First-principles data

At the PET-MAD-S 1.6 (machine-learned potential) level, Nb6VAl [Cmmm] (remark: without LO-TO splitting) shows a highest-frequency Γ mode without LO–TO splitting of 331 cm^-1.

According to PET-OMat-S (machine-learned potential), Ba2Ga3Si [P6/mmm] (-1% biaxial strain in the (11-20) plane) has a volume per atom of 28.0 A^3/atom.

At the HSE06 hybrid DFT level, Rb3Al2GaBi3H3 [R3] (+3% uniaxial strain along [1-100]) shows a volume per atom of 28.6 A^3/atom.

According to BEEF-vdW, WNbS2Se2 [Amm2] has a density of states within about 0.4 eV of the Fermi energy of 0.486 states/eV per atom.